Calculated properties

| Compound | Symmetry | System | Method | Remark | Result |
|---|---|---|---|---|---|
| gaseous Fe(CO)4(PMe3) | - | name: tetracarbonyl(trimethylphosphine)iron | binary-encounter-Bethe (BEB) theory on Hartree-Fock orbitals with an ωB97M-V threshold | not checked against measurements; its ionization threshold is unsure | electron-impact ionization rate coefficient (Maxwellian electrons, kT = 2 eV) 7.1e-16 m³/s; electron-impact ionization rate coefficient (Maxwellian electrons, kT = 3 eV) 4.2e-15 m³/s; electron-impact ionization rate coefficient (Maxwellian electrons, kT = 5 eV) 2.5e-14 m³/s; electron-impact ionization rate coefficient (Maxwellian electrons, kT = 10 eV) 1.4e-13 m³/s |
| cubic Co | Fm-3m, #225 | step-edge kink (close-packed B step with triangular microfacets) on the (111) facet, unreconstructed, from the vicinal (9 11 5) surface with kinks 6.1 Å apart and terraces 7.1 Å wide | DFT-PBEsol | - | lowering of the kink energy by relaxation 24 meV; number of missing neighbours per kink (within 2.94 Å, beyond the straight step's) 1 |
| In-Ga-O in the amorphous phase (In:Ga at. ratio 2:1) | - | H atom (neighbours Ga at 1.63 Å (which has 3 O), In at 1.95 Å (4 O); nearest O at 2.55 and 2.70 Å; H at 2.15 Å) at an O vacancy holding two H (charge 0; as two H on metals; the missing O was bonded to 2 In and 2 Ga; nearest metals Ga at 2.0 Å, Ga at 2.0 Å, In at 2.6 Å, In at 2.6 Å and Ga at 3.5 Å) | HSE06 on r2SCAN geometries | such values missed their lab check, which had only other elements; a learned potential made the glass | quadrupole coupling C_Q of ²H 0.074 MHz; field-gradient asymmetry η 0.28 |
| tetragonal SrTiO3 | - | Ir-on-Ti substitution (Ir_Ti), net spin 3 μB at charge +2 and 2 μB at charge +1 | DFT (r2SCAN) | depends on the cell's size; may include a distortion of the host itself; such values missed their lab check | relaxation energy (charge +2, from the geometry of charge +1) 0.74 eV; Huang Rhys factor (charge +2, from the geometry of charge +1) 15; effective phonon energy (charge +2, along the +2/+1 configuration coordinate) 38 meV; relaxation energy (charge +1, from the geometry of charge +2) 0.75 eV; Huang Rhys factor (charge +1, from the geometry of charge +2) 14; effective phonon energy (charge +1, along the +2/+1 configuration coordinate) 40 meV |
| wurtzite AlN | P63mc | Ti on Al's site, charge 0, spin 1/2, about Cs symmetry, nucleus: N with 3 Al at 1.87 to 1.88 Å and 1 Ti at 2.06 Å, 2.06 Å from the atom with the most spin | hybrid DFT (HSE06) | - | net p spin on the atom (in its PAW sphere) 0.002 electrons |
| tetragonal SnO2 | P42/mnm, #136 | mode I cleavage on (101), rutile-type structure, cut between atomic planes 1.03 Å apart, with O outermost on both sides | DFT (r2SCAN) | on a k-mesh that may miss the band edges | theoretical band gap (at a rigid opening of 0.15 Å) 1.56 eV; theoretical band gap (at a rigid opening of 0.3 Å) 1.34 eV; theoretical band gap (at a rigid opening of 0.45 Å) 1.12 eV; theoretical band gap (at a rigid opening of 0.6 Å) 0.93 eV; theoretical band gap (at a rigid opening of 0.8 Å) 0.76 eV; theoretical band gap (at a rigid opening of 1.05 Å) 0.65 eV |
| α-quartz SiO2(0001) with 9.7 geminal silanols per nm², after 9.7 exchanges per nm² of OH for Cl | - | one impact of a neutral 25 eV Ar atom, incident along the normal, aimed at a point 0.1 Å from the highest Si atom, on a line that passes 1.31 Å from Cl 1.5 Å above the top and 0.10 Å from Si at the top, slab at 0 K, depths below the host's highest atom, negative above it | r2SCAN molecular dynamics | one trajectory, not a mean | kinetic energy of the projectile (at 1.2 fs) 25.00 eV; kinetic energy of the projectile (at 7.1 fs) 24.89 eV; kinetic energy of the projectile (at 13 fs) 24.04 eV; kinetic energy of the projectile (at 19 fs) 20.26 eV; kinetic energy of the projectile (at 24.1 fs) 14.94 eV; kinetic energy of the projectile (at 26.9 fs) 12.78 eV |
| tetragonal Pt2Si | I4/mmm, #139 | - | DFT (r2SCAN) | - | Bader charge of Si (on the site beside 8 Pt) 1.61 e |